r2SCAN predicts that the (001) TaHf2N2 surface (P4/nmm, tetragonal) has a work function Φ of 1.81 eV.

r2SCAN predicts that Os4CaNa2P4 (I4/mmm, tetragonal) has a ΔEf of -0.56 eV atom⁻¹.

HSE06 gives Mo3Nb2O14 (Cm, monoclinic) a computed lowest direct bandgap of 3.61 eV and a computed band gap with SOC of 3.11 eV.

the study of a defect (r2SCAN+rVV10, along one configuration coordinate) predicts that substitutional P on the S site (P_S) in As4S36 (C222, orthorhombic) has a room-temperature linewidth of the acceptor emission band of 0.23 eV and a HR factor of the defect of 6.2.

HSE06 predicts that SrB12O19 (Pmn2_1, orthorhombic) has a computed lowest direct bandgap of 9.32 eV.

r2SCAN+U predicts that a neutral O-site vacancy (v_O) in VNa3O4 (I-42m, tetragonal) (O-rich limit) has an E_form of 5.34 eV.

r2SCAN+rVV10 gives AlAg4Te2I3 (I-4m2, tetragonal) a cell volume per atom of 32.7 Å³ per atom.

r2SCAN gives MnBeSr2O5 (Imma, orthorhombic) a maximum local magnetic moment of 2.46 μ_B, a μ_0M_s of 0.00 T and a FM stabilisation energy against the most favourable competing order of -42 meV per magnetic atom.

r2SCAN predicts that AgReTaTi (P4/nmm, tetragonal) has a cell volume per atom of 16.3 Å³ per atom.

r2SCAN predicts that the (011) MoLiO2 surface (P-1, triclinic) (remark: may be polar) has an E_surf of 1.88 J m⁻².

r2SCAN predicts that the (211) surface of Sc4Ru3Ga (Im-3m) has an E_surf of 1.91 J m⁻².

r2SCAN+rVV10 predicts that the (100) SF8 surface (C2/c, monoclinic) has an E_surf of 0.11 J m⁻².

r2SCAN+rVV10 gives MgCuF6 (P-1, triclinic) a ΔEf of -2.23 eV atom⁻¹.

r2SCAN gives Y4LiSi3 (I4/mcm, tetragonal) a cell volume per atom of 23.1 Å³ per atom.

r2SCAN gives Ti2GeN4 (Fd-3m) a D_calc of 5.08 g/cc, an energy above the convex hull of competing phases of 75 meV per atom, a cohesive energy (E_coh) of 5.75 eV atom⁻¹ and a Fermi-level density of states of 0.06 per eV per atom.

r2SCAN+rVV10 gives GaScTeO6 (P321, trigonal) a cell volume per atom of 11.0 Å³ per atom.

r2SCAN predicts that SnLa3CsTe3 (P2_1/m, monoclinic) has a computed bandgap of 0.19 eV.

HSE06 predicts that Sc4Zr3O12 (R-3) has a ΔEf of -3.65 eV atom⁻¹.

HSE06 gives Mg2RhHfTaO8 (C2) a ΔEf of -2.63 eV atom⁻¹.

r2SCAN predicts that the (30-31) CoTc3 surface (P6_3/mmc, hexagonal) has a work function Φ of 4.82 eV.

r2SCAN gives Zr15Ge6C10 (P-3m1, trigonal) a bulk modulus of 167 GPa.

r2SCAN gives MgPd2Sb (Fm-3m) a cell volume per atom of 17.1 Å³ per atom.

r2SCAN gives ordered NiGe0.5Si0.5 (P2_1/c, monoclinic) a bulk modulus of 163 GPa.

r2SCAN predicts that LiCoO2 (Fd-3m) has a computed bandgap of 1.96 eV.